DFT results

Nb2WCN2 in I4mm; DFT-r2SCAN; ΔH_f -0.60 eV atom⁻¹
aphthitalite (K3NaS2O8), 2.5 GPa; DFT-PBE; CBM effective mass 0.52 mₑ